First-principles data

Compound & Symmetry & System & Theory & Remark & Result \\
\hline
pristine β-Ga2O3(010) & - & ligand transfer O* + NbF5 → O-NbF4* + F*, which hands F to a top Ga atom (originally bonded to 3 O), 1.37 nm² surface cell & HSE06-D3(BJ)//r²SCAN+rVV10 & not checked against measurements; a higher saddle may lie on the way; the saddle may be that of another motion; the surface is metastable, as it has a lower form & transition-state energy (relative to the separated reactants) -3.31 eV; reverse barrier 1.11 eV \\
gas-phase dissociative attachment (e + Mo(CO)3 → CO + Mo(CO)2⁻) & - & - & PBE0-D3(BJ)//ωB97X-D3(BJ) & not checked against measurements & thermochemical threshold energy at 0 K 1.43 eV \\
gaseous TiF2(NH3)⁻ & - & anion of: amminedifluorotitanium & ωB97M-V//ωB97X-D3(BJ) & spin-contaminated & ground-state spin multiplicity 2 \\
[In(H2O)6]³⁺(aq) + C4H5NO4²⁻(aq) ⇌ [In(C4H5NO4)(H2O)3]⁺(aq) + 3 H2O & - & ligand, in any protonation state: L-aspartate & r²SCAN-D4/SMD//B3LYP-D4 with no outer waters & the same calculation in ωB97M-V/SMD missed its lab check; the method's mean absolute error on like measurements is 8.8 log units & log10 of the binding constant at 25 °C 28.4 \\
the gas-phase ion-pair formation e⁻ + BCl3(OMe2) → BCl3⁻ + Me2O⁺ + e⁻ & - & - & ωB97M-V//ωB97X-D3(BJ) & not checked against measurements & thermochemical threshold energy at 0 K 9.87 eV \\
gas-phase DI channel e⁻ + WBr5 → 2e⁻ + WBr4⁺ + Br & - & - & CCSD(T)//ωB97X-D3(BJ) & not checked against measurements & thermochemical threshold energy at 0 K 9.81 eV \\
gaseous IrCl(CO)⁻ & - & anion of: carbonylchloroiridium & ωB97M-V//ωB97X-D3(BJ) & - & ground-state spin multiplicity 2 \\
monoclinic hafnium dioxide & P21/c & O_i-Si_Hf complex, q = +1, 3-coordinate O site, point group C1 & PBEsol at r²SCAN's lattice & - & bond length O-O (at the defect) 1.364 Å; mean distance from Si to 2 O neighbours (for the defect's Si) 1.768 Å \\
alpha-aluminium oxide & - & C_O-C_Al complex, charge -3, atom: C with 1 C at 1.25 Å and 3 Al at 1.96 to 2.11 Å, part of the defect & r²SCAN ΔSCF & such values missed their lab check & initial-state part of the C 1s shift (relative to C on Al's site at charge +1) -10.66 eV \\
fourth transition state in the aqueous cleavage of the Si-N bond of Si(NH2)3-NHSiH3 (a cluster model of silicon nitride) by water (helped by HF) & - & 3 further explicit waters, etchant at 1 mol/L, associative path; at this point: Si-N breaks & ωB97M-V/SMD//B3LYP-D4 & - & Si-N Wiberg bond order (bond to the leaving group) 0.11; intrinsic atomic orbital charge on the central Si 1.79 e; intrinsic atomic orbital charge on the leaving N -1.01 e \\
wurtzite AlN & P63mc & Mg on Al's site, in its lowest form at each charge & r²SCAN & not checked against measurements & lowest principal value of the elastic dipole (positive if it expands the crystal) (charge -1, Fermi level at the valence band top) -0.6 eV; middle principal value of the elastic dipole (positive if it expands the crystal) (charge -1, Fermi level at the valence band top) 10.6 eV; highest principal value of the elastic dipole (positive if it expands the crystal) (charge -1, Fermi level at the valence band top) 10.6 eV \\
initially clean Cu(100) after adsorption of 23.7 H atoms per nm² & - & reaction 1/2 H2(g) → H(surface), 1.01 nm² surface cell & RPBE//r²SCAN+rVV10 & r2SCAN+rVV10 missed its lab check; a rebuilt layer, which a real surface needn't reach & mean reaction energy (from zero up to this coverage) 0.17 eV; mean reaction energy (from 15.8 per nm² up to this coverage) 0.38 eV \\
gaseous Ni(CO)(CNMe) & - & name: carbonyl(methyl isocyanide)nickel & r²SCAN-D4//ωB97X-D3(BJ) & not checked against measurements; the double hybrid and the other functionals disagree & vertical ionization energy 7.00 eV; adiabatic ionization energy 7.03 eV \\
3-layer stack of MoSi2N4 in AbBcBbA BcCaCcB AbBcBbA stacking & - & site letters run upward through the stack, cations lowercase and anions uppercase & rev-vdW-DF2 & not checked against measurements & lattice constant (fixed at the lone layer's) 2.903 Å; interlayer binding energy (per interface) 22.91 meV/Å²; electrostatic potential step (vacuum above minus below) 0.0 mV; out-of-plane 2D polarization (positive upward) 0.000 pC/m \\
indium gallium zinc oxide & P2/m & H_i-V_Zn complex, cation-ordered cell, M = 1 μB at charge +2, M = 0 μB at charge +1 & HSE06 & such energies were too low in their lab check & vertical emission energy if radiative (electron capture at charge +2) 1.57 eV; vertical photoionization energy (hole release from charge +2) 1.45 eV \\
atomic F adsorbed on fluorinated bixbyite In2O3(111), with 10.1 F per nm² & - & adsorbate surface density 0.56 × 10¹⁸ m⁻² & rev-vdW-DF2//r²SCAN+rVV10 & not checked against measurements; the gap nearly closes, so it's sensitive to the cell and method; one of several forms of this termination; a bond of the surface opens & adsorption energy (negative if bound) -1.99 eV; adsorption energy (against half a free F2 molecule) -0.81 eV \\
the aqueous cleavage of the Si-O bond of Si(OSiH3)2(OH)-OSiH3 (a cluster model of SiO2) by acid hydrolysis with H3O⁺ & - & 3 further explicit waters, etchant at 1 mol/L, associative path & LC-ωPBE-D3(BJ)/SMD//B3LYP-D4 & this method missed its lab check; probably too high, as the hydronium must stay beside the bond & Gibbs energy barrier at 25 °C (largest rise from the reactants or any minimum reached first) 90.6 kJ/mol; log10 of the Eyring rate per bond in s⁻¹ (25 °C, 1 mol/L of etchant) -3.1 \\
oxygen-transfer redox reaction MoCl4(g) + N2O(g) → MoOCl4(g) + N2(g) & - & - & ωB97M-V//ωB97X-D3(BJ) & this method missed its lab check on activation energies; spin-contaminated & activation enthalpy at 298 K (from separated reactants, singlet path) 142.0 kJ/mol \\
α-cristobalite SiO2(101) with 4.9 single silanols per nm² & - & band of the rock of CH3 bonded to Si (2 modes per cell) at the reacting site after the step O-H* + SiMe2(NMe2)2 → O-SiMe(NMe2)2* + CH4, 1.6 nm² cell & GGA-PBEsol & not checked against measurements; the product may have lower forms & infrared intensity (per cell, field normal to the surface) 22 km/mol \\
electron-impact ion-pair formation from gas-phase AlBrI giving AlBr⁺ and I⁻ & - & - & CCSD(T)//ωB97X-D3(BJ) & not checked against measurements & thermochemical threshold energy at 0 K 7.64 eV \\
amorphous mixed oxide of indium, gallium and zinc in the atomic proportions 5:1:6 & - & O atom (bonded to 1 In and 3 Zn at 1.88 to 2.19 Å), defect-free quenched configuration #4 & LAK on r²SCAN geometries & such values missed their lab check; a learned potential made the glass & quadrupole coupling C_Q of ¹⁷O -2.65 MHz \\
the gas-phase ion-pair formation e⁻ + PH2(NEt2) → PH(NEt2)⁺ + H⁻ + e⁻ & - & - & r²SCAN-D4//ωB97X-D3(BJ) & not checked against measurements & thermochemical threshold energy at 0 K 8.85 eV \\
ordered Hf0.5Zr0.5O2 & Cmmm & F_O, Wyckoff 4g, CN = 1 (Hf) + 2 (Zr), ⟨d⟩ = 2.10 Å, best-case growth for incorporation, μ − μ(element) = -4.97 eV for F and -5.42 eV for O & r²SCAN with HSE06 band edges & the host itself is unstable; the chemical potentials are unsure; not checked against measurements & formation energy with Fermi level at valence band top (charge +1) -4.07 eV; formation energy with Fermi level at valence band top (charge -1) 5.94 eV; formation energy with Fermi level in mid gap -1.42 eV \\
amorphous mixed oxide of indium, gallium and zinc in the atomic proportions 1:3:6 & - & Zn atom (bonded to 4 O; 2.23 Å from the defect) at an O vacancy (charge +2; the missing O was bonded to 1 In and 3 Zn; nearest metals Zn at 2.2 Å, In at 2.4 Å, Zn at 2.8 Å, Ga at 3.0 Å and Zn at 3.0 Å) & HSE06 on r²SCAN geometries & such values missed their lab check; a learned potential made the glass & quadrupole coupling C_Q of ⁶⁷Zn 16.8 MHz \\
gaseous Ge(OEt)4 & - & - & PBE0-D3(BJ) & - & dipole moment 0.06 D; HOMO energy -7.91 eV; theoretical HOMO-LUMO gap 7.76 eV; zero-point energy 744.1 kJ/mol; standard entropy at 298 K 571 J/(mol K); harmonic wavenumber of the strongest infrared band 1130 cm-1 \\
bare (110) face of tungsten & - & reaction Si(nPr)Cl3 → SiC3H7* + Cl* + Cl* + Cl* (Si(nPr)Cl3 = trichloro(propyl)silane), 1.13 nm² supercell, gas pressure 10 Pa & transition-state theory on optB88-vdW//r²SCAN+rVV10 & r2SCAN+rVV10 missed its lab check on sticking probabilities; a higher saddle may lie on the way; an approximate top, which may be no true saddle; with estimated vibrations & Arrhenius activation energy of the reaction from the adsorbed state (250 °C) 0.31 eV; log10 of the rate constant of the reaction from the adsorbed state in s⁻¹ (250 °C) 9.2; log10 of the reverse rate constant in s⁻¹ (250 °C) -29.2; log10 of the reaction probability per collision (250 °C) -0.7 \\
superlattice of alternating rutile TiO2 and SiO2 layers in the (001) orientation & - & 3 and 3 cation planes in turn, stress-free, space group Amm2 & GGA-PBEsol & not checked against measurements & lowest zone-center optical phonon (36-atom cell, no LO-TO splitting) 80 cm-1; highest zone-center optical phonon (36-atom cell, no LO-TO splitting) 919 cm-1 \\
gaseous PbH2 & - & name: lead dihydride & ωB97X-D3(BJ) & - & Hirshfeld charge on the Pb atom 0.30 e; Hirshfeld charge on each H atom -0.15 e \\
beta-Ga2O3 (C2/m) containing 3.2×10²¹ aluminum atoms per cubic centimeter in place of 8.33% of its gallium atoms & - & periodic supercell, dopant charge state q = 0, site next to 6 O, undoped r2SCAN cell parameters, site point group m, SOC not included & LAK on r²SCAN geometries & not checked against measurements; another form is close in energy, and other methods may prefer it & number of free carriers per dopant in the host's bands 0.00 \\
β-trisilicon tetranitride & P63/m & Ta_Si, charge 0, spin 1/2, about Cs symmetry, nucleus: Ta with 5 N at 1.94 to 2.73 Å, part of the defect and with the most spin & HSE06 & transition-metal guests' couplings missed their lab check; the orbital term is left out, and may be large; the isotropic part lacks core polarization; in a test radical the isotropic part was over 25% off the all-electron value & axial ¹⁸¹Ta hyperfine coupling b (A∥ = a + 2b) 61.8 MHz \\
reaction HCHO* → CH2* + O* on Si-terminated ZrSi2(021) (axes c < a < b) & - & - & rev-vdW-DF2 & not checked against measurements & reaction energy (each species adsorbed separately) -1.44 eV \\
acid-base equilibrium [Ge(OH)5]⁻ + H2O ⇌ H⁺ + [Ge(OH)6]²⁻ in water & - & - & ωB97M-V/SMD//B3LYP-D4 with 12 explicit outer waters & this method missed its lab check; the method's mean absolute error on like measurements is 1.6 log units & pKa at 25 °C 10.9; standard Gibbs energy of reaction at 25 °C 62.4 kJ/mol \\